First-principles data

Compound & System & Theory & Remark & Isotropic component of the ¹⁷O hyperfine tensor [MHz] & Smallest-magnitude principal value of the ¹⁷O hyperfine tensor [MHz] & ¹⁷O hyperfine tensor eigenvalue of second-largest magnitude [MHz] & Largest-magnitude ¹⁷O A-tensor principal component [MHz] \\
\hline
non-crystalline InGaZnO4 & O atom (neighbours Ga at 1.83 Å (which has 4 O), Zn at 2.04 Å (4 O), Zn at 2.11 Å (4 O), In at 2.33 Å (6 O); 2.58 Å from the defect) at interstitial H (charge 0; as H on metal; nearest metals Zn at 1.7 Å, Zn at 2.7 Å, Zn at 2.8 Å, Ga at 2.9 Å and Zn at 3.0 Å) & LAK on r²SCAN geometries & a learned potential made the glass; this form is never the stable one in HSE06 & -26.2 & -15.4 & -15.7 & -47.7 \\